rhombohedral V₂WMo₂ in R-3m, #166
functional: GGA-PBEsol
heat of formation: -0.12 eV per atom

cubic Ba₂CaRuO₆ in Fm-3m, #225
functional: r²SCAN
remark: not the ground state
density of states within about 0.4 eV of the Fermi energy: 0.335 states/eV per atom
spin polarisation near the Fermi level: 97.27 %
maximum local spin moment: 1.202 Bohr magnetons